Ba4Zr3O10 (I4/mmm) | r2SCAN+rVV10 | maximum M2 (longitudinal acoustic mode): 0.80 10⁻¹⁵ s³/kg | maximum Brillouin figure of merit n⁷p²/(ρv): 41.5 10⁻⁹ m² s/kg | pressure derivative of the average refractive index (dn/dP): 1.17 10⁻³ per GPa | highest photoelastic stress coefficient: 2.96 per TPa
cubic Cd3HgSe4 (P-43m) | r2SCAN+rVV10 | maximum M2 (longitudinal acoustic mode): 27.99 10⁻¹⁵ s³/kg | maximum Brillouin figure of merit n⁷p²/(ρv): 346.9 10⁻⁹ m² s/kg | pressure derivative of the average refractive index (dn/dP): -14.95 10⁻³ per GPa | highest photoelastic stress coefficient: 23.71 per TPa
triclinic B4La2O9 (P-1) | r2SCAN+rVV10 | maximum M2 (longitudinal acoustic mode): 0.44 10⁻¹⁵ s³/kg | maximum Brillouin figure of merit n⁷p²/(ρv): 47.0 10⁻⁹ m² s/kg | pressure derivative of the average refractive index (dn/dP): 1.67 10⁻³ per GPa | highest photoelastic stress coefficient: 3.21 per TPa
In2Ga4O9 (P-3c1) | r2SCAN+rVV10 | maximum M2 (longitudinal acoustic mode): 2.40 10⁻¹⁵ s³/kg | maximum Brillouin figure of merit n⁷p²/(ρv): 94.0 10⁻⁹ m² s/kg | pressure derivative of the average refractive index (dn/dP): -3.49 10⁻³ per GPa | highest photoelastic stress coefficient: 3.46 per TPa
tetragonal S4SeZn5 (I-4m2) | r2SCAN+rVV10 | maximum M2 (longitudinal acoustic mode): 2.42 10⁻¹⁵ s³/kg | maximum Brillouin figure of merit n⁷p²/(ρv): 66.0 10⁻⁹ m² s/kg | pressure derivative of the average refractive index (dn/dP): 0.01 10⁻³ per GPa | highest photoelastic stress coefficient: 19.67 per TPa
trigonal GeInO3 (P-31m) | r2SCAN+rVV10 | maximum M2 (longitudinal acoustic mode): 17.30 10⁻¹⁵ s³/kg | maximum Brillouin figure of merit n⁷p²/(ρv): 284.6 10⁻⁹ m² s/kg | pressure derivative of the average refractive index (dn/dP): -5.63 10⁻³ per GPa | highest photoelastic stress coefficient: 16.12 per TPa